When WSSe in R3m (-0.75% isotropic strain within the (0001) plane) is calculated with PBE+D3(BJ), the strain perpendicular to the (0001) plane is 0.398 %.

When PbSi₇C₈ in R3m (+1% isotropic strain within the (0001) plane) is calculated with GGA-PBEsol, the strain perpendicular to the (0001) plane is -0.240 %.

When W₄SeTe₇ in P3m1 (-1% isotropic strain within the (0001) plane) is calculated with rev-vdW-DF2, the strain perpendicular to the (0001) plane is 0.486 %.

When Zr₂MoN₃ in P-3m1 (+2% isotropic strain within the (0001) plane) is calculated with GGA-PBEsol, the strain perpendicular to the (0001) plane is -2.275 %.